Calculated properties

formula	symmetry	method	calculated band gap [eV]
BaCa(CO3)2	P21/m	HSE06 hybrid DFT	6.72